DFT results

optB88-vdW//PBE0-D3(BJ) gives the gas-phase reaction cyclo[CH2CH2CH2CH2CH2CH2CHCH] → cyclo[CH2CH2CH2CHCHCH2CHCH] + H2 (remark: not checked against measurements) a molar reaction enthalpy at 298 K of 93.4 kJ/mol.
ωB97M-V//PBE0-D3(BJ) predicts that the gas-phase reaction HfCl3(NHiPr) → HfCl3(NH2) + propene (remark: not checked against measurements) has an enthalpy change of the reaction at 298 K of 74.1 kJ/mol, a reaction free energy at 298 K and 1 bar of 16 kJ/mol, a reaction free energy at 500 K and 1 bar of -25 kJ/mol and a reaction free energy at 700 K and 1 bar of -67 kJ/mol.
PBE0-D3(BJ)//ωB97X-D3(BJ) predicts that the gas-phase oxidative addition Ru(CH2CHCHCH2)(CO)2 + H2 → RuH2(CH2CHCHCH2)(CO)2 (remark: the same calculation in ωB97M-V missed its lab check on transition metals' reaction enthalpies; a species has a lower, rearranged form) has a ΔH of reaction at 298 K of -30.4 kJ/mol.
CCSD(T)//ωB97X-D3(BJ) predicts that the gas-phase insertion ZrCl4 + SiH2 → Zr(SiH2Cl)Cl3 (remark: the same calculation in ωB97M-V missed its lab check on transition metals' reaction enthalpies; the bond is only partly broken in the product) has a ΔH of reaction at 298 K of -124.7 kJ/mol.
PW6B95-D3(BJ)//ωB97X-D3(BJ) predicts that the gas-phase ligand exchange Pt(MeCp)(CH3)3 + Si2H6 → PtH(MeCp)(CH3)2 + CH3SiH2SiH3 (remark: not checked against measurements) has a ΔH of reaction at 298 K of -51.3 kJ/mol.
rev-vdW-DF2//PBE0-D3(BJ) gives the gas-phase reaction Al(C2H5)2Br → Al(C2H5)Br + C2H5 (remark: not checked against measurements) a molar reaction enthalpy at 298 K of 294.9 kJ/mol.
ωB97M-V//PBE0-D3(BJ) gives the gas-phase reaction AlBrCl2 → AlCl2 + Br (remark: not checked against measurements) a molar reaction enthalpy at 298 K of 410.2 kJ/mol.
PW6B95-D3(BJ)//ωB97X-D3(BJ) predicts that the gas-phase reaction Al(CH3)3 + Si(OH)3(Si(OH)3) → Al(Si(OH)3)(CH3)2 + Si(OH)3(CH3) (second reactant: a molecular model of an oxygen vacancy, which is an Si-Si bond; surface modeled: silica) (remark: not checked against measurements; the pair has a much lower bound form, so the molecule may stay on the site instead) has a ΔH of reaction at 298 K of -7.6 kJ/mol.
r²SCAN-D4//ωB97X-D3(BJ) (ωB97X-V for some structures) predicts that the gas-phase addition RuOF4 + BH3 → RuH(BH2O)F4 (remark: not checked against measurements; spin-contaminated; a species has a lower, rearranged form) has a ΔH of reaction at 298 K of -159.0 kJ/mol.
PW6B95-D3(BJ)//ωB97X-D3(BJ) gives the gas-phase reaction HfCp2Cl2 + SiH(OSiH3)3 → HfHCp2Cl + SiCl(OSiH3)3 (second reactant: a molecular model of a hydride; surface modeled: silica) (remark: not checked against measurements) a ΔH of reaction at 298 K of 70.8 kJ/mol.
r²SCAN-D4//ωB97X-D3(BJ) gives the gas-phase ligand-exchange reaction MoO$_{2}$F$_{2}$ + AlH(CH$_{3}$)$_{2}$ → MoH(O)$_{2}$F + Al(CH$_{3}$)$_{2}$F (remark: not checked against measurements) a ΔH of reaction at 298 K of -58.8 kJ/mol.
r²SCAN-D4//PBE0-D3(BJ) predicts that the gas-phase reaction AsBr3 + NH3 → AsBr2(NH2) + HBr (remark: not checked against measurements) has an enthalpy change of the reaction at 298 K of 50.3 kJ/mol.
PBE0-D3(BJ)//ωB97X-D3(BJ) predicts that the addition reaction MoO$_{2}$Cl$_{2}$ + HI → MoO(OH)Cl$_{2}$I in the gas phase (remark: not checked against measurements) has a ΔH of reaction at 298 K of -5.6 kJ/mol.
PBE0-D3(BJ) predicts that the gas-phase reaction Pb(NEtMe)2 → PbH(NEtMe) + MeN=CHMe (remark: not checked against measurements) has an enthalpy change of the reaction at 298 K of 92.3 kJ/mol and a reaction entropy at 298 K and 1 bar of 176 J/(mol K).
r²SCAN-D4//ωB97X-D3(BJ) predicts that the gas-phase reaction WF6 + Si(OH)(OSiH3)3 → W(OSi(OSiH3)3)F5 + HF (second reactant: a molecular model of a lone silanol; surface modeled: silica) (remark: not checked against measurements) has a ΔH of reaction at 298 K of -7.0 kJ/mol.
r²SCAN+rVV10//PBE0-D3(BJ) gives the gas-phase reaction Al(C2H5)2Br → Al(C2H5) + CH3CH2Br (remark: not checked against measurements) a molar reaction enthalpy at 298 K of 336.9 kJ/mol.
ωB97M-V//ωB97X-D3(BJ) gives the gas-phase ligand exchange via proton transfer WF₆ + (CH₃)₂NNH₂ → W(CH₃N(CH₃)NH)F₅ + HF (remark: this method missed its lab check on transition metals' reaction enthalpies) a ΔH of reaction at 298 K of -8.5 kJ/mol, a reaction Gibbs free energy (T = 100 °C, p = 1 bar) of -2.5 kJ/mol, a reaction Gibbs free energy (T = 200 °C, p = 1 bar) of -0.7 kJ/mol, a reaction Gibbs free energy (T = 300 °C, p = 1 bar) of 0.9 kJ/mol and a reaction Gibbs free energy (T = 400 °C, p = 1 bar) of 2.4 kJ/mol.
r²SCAN-D4//ωB97X-D3(BJ) gives the gas-phase ligand exchange ZnCl2 + AlH3 → ZnHCl + AlH2Cl (remark: not checked against measurements) a ΔH of reaction at 298 K of -58.0 kJ/mol.
PBE0-D3(BJ)//ωB97X-D3(BJ) gives the oxidative addition W(CO)$_{5}$(g) + CH$_{3}$CH$_{2}$I(g) → W(C$_{2}$H$_{5}$)I(CO)$_{5}$(g) (remark: the same calculation in ωB97M-V missed its lab check on transition metals' reaction enthalpies) a ΔH of reaction at 298 K of -66.1 kJ/mol.
r²SCAN-D4//PBE0-D3(BJ) gives the gas-phase reaction Sn(NMe2)4 → SnH(NMe2)3 + MeN=CH2 (remark: not checked against measurements) an enthalpy change of the reaction at 298 K of 96.9 kJ/mol.
ωB97M-V//PBE0-D3(BJ) gives the gas-phase reaction Al(C2H5)Br2 → AlHBr2 + C2H4 (remark: this method missed its lab check) a molar reaction enthalpy at 298 K of 130.9 kJ/mol.
PW6B95-D3(BJ)//ωB97X-D3(BJ) gives the gas-phase ligand exchange Ga(C2H5)3 + AlH3 → GaH(C2H5)2 + AlH2(C2H5) (remark: not checked against measurements) a ΔH of reaction at 298 K of -10.0 kJ/mol.
rev-vdW-DF2//PBE0-D3(BJ) predicts that the gas-phase reaction ScCl3 → ScCl2 + Cl (remark: not checked against measurements) has a molar reaction enthalpy at 298 K of 494.5 kJ/mol.
ωB97M(2)//PBE0-D3(BJ) gives the gas-phase reaction BiH2(OiPr) → BiH + iPrOH (remark: not checked against measurements; spin-orbit coupling is treated only roughly) an enthalpy change of the reaction at 298 K of 4.4 kJ/mol.